We ran r2SCAN on r2SCAN+rVV10 geometries on a surface W atom (bonded to H and 10 W, and to C of the adsorbate; level with the adsorbate-free surface's top heavy atom; one of 3 alike) beside reacted GaMe3 (split into CH3Ga (on W) and 2 × CH3 (on W)) on bare W(110) (coverage 0.88 per nm²) (remark: other products may be lower) and found that its Bader charge of W (ground state) is 0.12 e and its Bader charge of W (with the core hole, counting its charge) is -0.45 e.